DFT results

Within r2SCAN, a threefold-coordinated C atom (Si_3≡C•) near the interface of SiO2 on polar 4H-SiC faces (0.8 Å into the 4H-SiC from interface 2, the C face, (000-1), of 4H-SiC against SiO2, total charge +1, reaction: among the atoms of C-H + H in a bond of the channel, a step that breaks C-H and Si-H and forms C-H and C-Si) (remark: one path at one site in one model; a more direct path may be much lower; the same calculation in HSE06 missed its lab check) is found to have an energy of the transition state relative to the neutral dangling bond alone, H2 in the gas and a hole at the valence edge of 4H-SiC of -0.49 eV.